Calculated properties

## BaPt2Ga2 (I4/mmm), on the lattice of BaAu2Ga2
PBEsol results
average DOS within approximately ±0.2 eV of the Fermi level: 0.566 states/eV per atom
Drude ħω_p (rms average over x, y and z): 5.110 eV
Drude ħω_p (ab-plane component): 5.782 eV
unscreened plasma frequency along c: 3.385 eV
bulk resistivity × MFP, directional mean: 12.67 10⁻¹⁶ Ω m²
in-plane ρ_0 × λ (⊥ c): 9.967 10⁻¹⁶ Ω m²

## Li2 Pb1 (Cmcm)
optB86b-vdW results
average DOS within approximately ±0.2 eV of the Fermi level: 0.273 states/eV per atom

## Al1 Au1 Ca1 Mg1 (Cmc21)
HSEsol results
average DOS within approximately ±0.2 eV of the Fermi level: 0.376 states/eV per atom

## Pt2Si (Immm)
HISS results
average DOS within approximately ±0.2 eV of the Fermi level: 0.243 states/eV per atom
⟨v_F⟩: 10.62 10⁵ m/s

## Hf1 Ni2 Pt1 (P4/mmm)
LDA results
average DOS within approximately ±0.2 eV of the Fermi level: 0.287 states/eV per atom
⟨v_F⟩: 2.462 10⁵ m/s

## BaMgPt2Zn (I-4m2)
SCAN results
average DOS within approximately ±0.2 eV of the Fermi level: 0.335 states/eV per atom

## Cl2 I1 N1 Ni3 (Pm)
PBEsol results
average DOS within approximately ±0.2 eV of the Fermi level: 0.505 states/eV per atom
spin polarization near the Fermi level: -11.02 %
max. atomic spin moment m_s: 0.566 Bohr magnetons

## Rh2Ni3 (Immm), -1.5% biaxial strain in the (100) plane, other dimensions held
LDA results
average DOS within approximately ±0.2 eV of the Fermi level: 1.979 states/eV per atom
max. atomic spin moment m_s: 0.000 Bohr magnetons

## C3 Si3 Sn2 (Pm), under biaxial strain of +1% in the (100) plane
r2SCAN results
average DOS within approximately ±0.2 eV of the Fermi level: 0.174 states/eV per atom
E(ε) − E(0): 1.777 meV/atom
mean biaxial stress (tension positive): 1.897 GPa

## In1 Ru1 Sc2 (P4/mmm), 3 GPa
r2SCAN results
average DOS within approximately ±0.2 eV of the Fermi level: 0.312 states/eV per atom
⟨v_F⟩: 6.075 10⁵ m/s

## Cu1 Pt1 (Pmmn)
PBEsol results
average DOS within approximately ±0.2 eV of the Fermi level: 0.875 states/eV per atom
⟨v_F⟩: 3.477 10⁵ m/s
VRH shear modulus G: 61.28 GPa
VRH Young's modulus: 168.5 GPa
Hill-averaged Poisson ratio: 0.375
polycrystalline longitudinal sound velocity: 4.365 km s⁻¹

## Sc2MnAuC (P4/mmm), at 4 GPa
PBEsol results
remark: not the ground state
average DOS within approximately ±0.2 eV of the Fermi level: 0.688 states/eV per atom
max. atomic spin moment m_s: 0.000 Bohr magnetons

## MgNi2Ga (P4/mmm), on the lattice of MgPd2Ga
HISS results
remark: doubtful: it relaxed to a cell whose proportions differ from the given one's by over 8%
average DOS within approximately ±0.2 eV of the Fermi level: 0.208 states/eV per atom
spin polarization near the Fermi level: -5.39 %
max. atomic spin moment m_s: 0.784 Bohr magnetons

## Al1 Ga2 N2 Sb1 (Cm)
AM05 results
average DOS within approximately ±0.2 eV of the Fermi level: 0.213 states/eV per atom

## Mn2RhB2 (Cmmm)
optB88-vdW results
average DOS within approximately ±0.2 eV of the Fermi level: 0.700 states/eV per atom
spin polarization near the Fermi level: -12.24 %
max. atomic spin moment m_s: 2.526 Bohr magnetons

## C3 Hf1 Nb1 Ta1 (P3m1), under biaxial strain of +1.2% in the (11-20) plane
HSE06 results
average DOS within approximately ±0.2 eV of the Fermi level: 0.224 states/eV per atom